Simulation summary

| compound | case | functional | remark | result |
|---|---|---|---|---|
| aqueous-phase complexation reaction Zr(OH)4(H2O)2 + C4H7NO4 ⇌ Zr(C4H5NO4)(OH)2(H2O)2 + 2 H2O | ligand, in any protonation state: L-aspartate | ωB97M-V/SMD//B3LYP-D4 with no outer waters | not checked against measurements, and ωB97M-V/SMD's mean absolute error on binding constants is 9.3 log units | decadic logarithm of Keq at 25 °C 9.2; ΔrG⦵(25 °C) -52.4 kJ/mol |
| aqueous ligand exchange reaction [MoO3(C6H4O2)]²⁻ + C6H6O2 → [MoO2(C6H4O2)2]²⁻ + H2O | ligand, in any protonation state: catecholate | LC-ωPBE-D3(BJ)/SMD//B3LYP-D4 with no outer waters | not checked against measurements, and ωB97M-V/SMD's mean absolute error on binding constants is 9.3 log units | decadic logarithm of Keq at 25 °C 2.8 |
| reaction [Nb(SO4)(OH)3(H2O)2] + HSO4⁻ + H⁺ ⇌ [NbO(HSO4)(SO4)(H2O)3] + H2O in aqueous solution | ligand, in any protonation state: sulfate | ωB97M-V/SMD//B3LYP-D4 with no outer waters and a literature proton hydration energy | not checked against measurements, and ωB97M-V/SMD's mean absolute error on binding constants is 9.3 log units | decadic logarithm of Keq at 25 °C -3.7; ΔrG⦵(25 °C) 21.3 kJ/mol |
| aqueous complexation of [Zr(OH)2(H2O)6]²⁺ by C7H6O3 yielding [Zr(C7H4O3)(H2O)6]²⁺ + 2 H2O | ligand, in any protonation state: salicylate | r2SCAN-D4/SMD//B3LYP-D4 with no outer waters | not checked against measurements, and ωB97M-V/SMD's mean absolute error on binding constants is 9.3 log units | decadic logarithm of Keq at 25 °C 3.5 |
| aqueous-phase complexation reaction Sb(H2PO4)(OH)2(H2O)2 + H3PO4 ⇌ Sb(H2PO4)2(OH)(H2O) + 2 H2O | ligand, in any protonation state: phosphate | PBE0-D3(BJ)/SMD//B3LYP-D4 with no outer waters | not checked against measurements, and ωB97M-V/SMD's mean absolute error on binding constants is 9.3 log units | decadic logarithm of Keq at 25 °C 5.0 |
| uptake of one C6H6O2 by [As(C6H4O2)(OH)4]⁻ in water, releasing 2 H2O and forming [As(C6H4O2)2(OH)2]⁻ | ligand, in any protonation state: catecholate | LC-ωPBE-D3(BJ)/SMD//B3LYP-D4 with no outer waters | not checked against measurements, and ωB97M-V/SMD's mean absolute error on binding constants is 9.3 log units | decadic logarithm of Keq at 25 °C 6.7 |
| the aqueous equilibrium [TiO(OH)4]²⁻ + C7H6O3 ⇌ [Ti(C7H4O3)(OH)4]²⁻ + H2O | ligand, in any protonation state: salicylate | ωB97M-V/SMD//B3LYP-D4 with 12 explicit outer waters | not checked against measurements, and ωB97M-V/SMD's mean absolute error on binding constants is 2.5 log units | decadic logarithm of Keq at 25 °C 11.7; ΔrG⦵(25 °C) -66.9 kJ/mol |
| the aqueous equilibrium [Pt(OH)4(H2O)2] + C5H8O2 ⇌ [Pt(C5H7O2)(OH)3(H2O)2] + H2O | ligand, in any protonation state: acetylacetonate | ωB97M-V/SMD//B3LYP-D4 with 12 explicit outer waters | not checked against measurements, and ωB97M-V/SMD's mean absolute error on binding constants is 2.5 log units | decadic logarithm of Keq at 25 °C 8.8; ΔrG⦵(25 °C) -50.0 kJ/mol |
| [Ta(C2O4)2(OH)2(H2O)]⁻ + C2H2O4 = [Ta(C2O4)3(H2O)2]⁻ + H2O (aqueous) | ligand, in any protonation state: oxalate | r2SCAN-D4/SMD//B3LYP-D4 with 12 explicit outer waters | not checked against measurements, and ωB97M-V/SMD's mean absolute error on binding constants is 2.5 log units; a species may have a lower form | decadic logarithm of Keq at 25 °C 2.2 |
| reaction of [As(H2PO4)(OH)2] with H3PO4 in water to give [As(H2PO4)2(OH)] and H2O | ligand, in any protonation state: phosphate | ωB97M-V/SMD//B3LYP-D4 with 12 explicit outer waters plus a DLPNO-CCSD(T) correction found without them | not checked against measurements, and ωB97M-V/SMD's mean absolute error on binding constants is 2.5 log units | decadic logarithm of Keq at 25 °C -2.6 |
| aqueous-phase complexation reaction Hf(OH)4(H2O)2 + C5H9NO4 ⇌ Hf(C5H7NO4)(OH)2(H2O)2 + 2 H2O | ligand, in any protonation state: L-glutamate | LC-ωPBE-D3(BJ)/SMD//B3LYP-D4 with no outer waters | not checked against measurements, and ωB97M-V/SMD's mean absolute error on binding constants is 9.3 log units | decadic logarithm of Keq at 25 °C 9.5 |
| reaction [ReO3(OH)(H2O)] + H3PO4 ⇌ [ReO3(H2PO4)(H2O)2] in aqueous solution | ligand, in any protonation state: phosphate | ωB97M-V/C-PCM//B3LYP-D4 with no outer waters | not checked against measurements, and ωB97M-V/SMD's mean absolute error on binding constants is 9.3 log units | decadic logarithm of Keq at 25 °C -0.4 |